| compound | case | method | remark | segregation energy relative to the equivalent site in bulk RuAl (negative if bound), most stable site [eV] |
|---|---|---|---|---|
| Sn substituting for Ru at the Σ5 (310)[001] symmetric tilt grain boundary in CsCl-type RuAl | 1.18 solute atoms per nm² | RPBE | not checked against measurements | -1.04 |